First-principles data

Compound & Space group & Case & Theory & Result & expt. \\
\hline
Pb4La2O7 & No. 2 & - & r²SCAN & calculated Kane parameter E_p for the transition across the lowest direct bandgap 0.68 eV & - \\
LiSiB6 & No. 64 & gap: HSE06, wavelength: 350, thickness: 500 & r²SCAN+rVV10 & calculated Kane parameter E_p for the transition across the lowest direct bandgap 1.26 eV & - \\
W5Te2Se2S6 & No. 174 & - & r²SCAN & calculated Kane parameter E_p for the transition across the lowest direct bandgap 0.00 eV & - \\
LiZnGeTaN4 & No. 82 & gap: HSE06, wavelength: 589, thickness: 500 & r²SCAN & calculated Kane parameter E_p for the transition across the lowest direct bandgap 0.72 eV & - \\
La2FeMoO6 & No. 14 & - & r²SCAN+U & calculated Kane parameter E_p for the transition across the lowest direct bandgap 0.06 eV; calculated absorption onset relative to the band gap 0.22 eV; 589 nm birefringence 0.096; RI at 589 nm 1.97 & - \\
Hf3Ti7O20 & No. 13 & gap: HSE06, wavelength: 589, thickness: 500 & r²SCAN & calculated Kane parameter E_p for the transition across the lowest direct bandgap 0.00 eV & - \\
RbGa3S5 & No. 14 & - & r²SCAN+rVV10 & calculated Kane parameter E_p for the transition across the lowest direct bandgap 0.00 eV & - \\
WMo2O6 & No. 136 & - & r²SCAN+U & calculated Kane parameter E_p for the transition across the lowest direct bandgap 0.00 eV; calculated absorption onset relative to the band gap 0.43 eV; 589 nm birefringence 0.109; RI at 589 nm 3.38 & - \\
AlNb2O6 & P42/mnm & - & r²SCAN & calculated Kane parameter E_p for the transition across the lowest direct bandgap 0.07 eV & - \\
B-vanadium pentoxide & - & gap: HSE06, wavelength: 248, thickness: 500 & r²SCAN+U & calculated Kane parameter E_p for the transition across the lowest direct bandgap 0.09 eV & - \\
tenorite (cupric oxide) & - & - & r²SCAN+U & calculated Kane parameter E_p for the transition across the lowest direct bandgap 0.01 eV; calculated absorption onset relative to the band gap 0.86 eV; 589 nm birefringence 0.968; RI at 589 nm 3.12 & size of the birefringence 0.54 (tenorite, single crystal), refractive index 2.63 (tenorite, at 589 nm, single value given for biaxial crystal) \\
LiCu4B10C10N10I5 & No. 1 & gap: HSE06, wavelength: 589, thickness: 500 & r²SCAN+rVV10 & calculated Kane parameter E_p for the transition across the lowest direct bandgap 2.69 eV & - \\
potassium triselenide & No. 71 & - & r²SCAN+rVV10 & calculated Kane parameter E_p for the transition across the lowest direct bandgap 0.00 eV & - \\
LiLuMg18Se16S4 & No. 83 & - & r²SCAN & calculated Kane parameter E_p for the transition across the lowest direct bandgap 0.00 eV & - \\
zirconium triiodide & No. 59 & - & r²SCAN+rVV10 & calculated Kane parameter E_p for the transition across the lowest direct bandgap 0.01 eV & - \\
Rb3BaYZrSb4 & No. 1 & - & r²SCAN & calculated Kane parameter E_p for the transition across the lowest direct bandgap 0.07 eV & - \\
Lu2ZnS4 & P63mc & gap: HSE06, wavelength: 400, thickness: 500 & r²SCAN & calculated Kane parameter E_p for the transition across the lowest direct bandgap 0.73 eV & - \\
Na2Li2SrBi2 & No. 166 & - & r²SCAN & calculated Kane parameter E_p for the transition across the lowest direct bandgap 5.08 eV & - \\
GaAsHBr & No. 156 & - & r²SCAN & calculated Kane parameter E_p for the transition across the lowest direct bandgap 9.47 eV & - \\
InAlTe2IBr & P3m1 & - & r²SCAN+rVV10 & calculated Kane parameter E_p for the transition across the lowest direct bandgap 1.39 eV & - \\
MnTcO3 & No. 62 & - & r²SCAN+U & calculated Kane parameter E_p for the transition across the lowest direct bandgap 0.00 eV; calculated absorption onset relative to the band gap 0.50 eV; 589 nm birefringence 0.304; RI at 589 nm 3.46 & - \\
LiMgGa2AlTe4 & No. 14 & - & r²SCAN+rVV10 & calculated Kane parameter E_p for the transition across the lowest direct bandgap 0.72 eV & - \\
Ge2Se3 & Cmcm & - & r²SCAN & calculated Kane parameter E_p for the transition across the lowest direct bandgap 0.00 eV & - \\
Y4Si3H4Br4F10 & No. 2 & - & r²SCAN & calculated Kane parameter E_p for the transition across the lowest direct bandgap 2.93 eV & - \\
W7Te6S8 & No. 174 & - & r²SCAN & calculated Kane parameter E_p for the transition across the lowest direct bandgap 0.50 eV & - \\
Ni7O8 & Fm-3m & gap: G0W0, wavelength: 589, thickness: 500 & r²SCAN & calculated Kane parameter E_p for the transition across the lowest direct bandgap 0.13 eV & - \\
Ga2GeTe & No. 122 & gap: HSE06, wavelength: 1550, thickness: 500 & r²SCAN & calculated Kane parameter E_p for the transition across the lowest direct bandgap 11.39 eV & - \\
Pb4HfTiO8 & No. 117 & - & r²SCAN & calculated Kane parameter E_p for the transition across the lowest direct bandgap 0.04 eV & - \\
CsB3Se5 & No. 19 & - & r²SCAN+rVV10 & calculated Kane parameter E_p for the transition across the lowest direct bandgap 0.00 eV & - \\
orthorhombic bismuth ferrite & - & gap: HSE06, wavelength: 496, thickness: 200 & r²SCAN+U & calculated Kane parameter E_p for the transition across the lowest direct bandgap 0.19 eV & - \\
Ge2SeS & No. 11 & - & r²SCAN+D4 & calculated Kane parameter E_p for the transition across the lowest direct bandgap 0.53 eV & - \\
Cu4Ge2HI4Cl & P-3m1 & - & r²SCAN & calculated Kane parameter E_p for the transition across the lowest direct bandgap 5.13 eV & - \\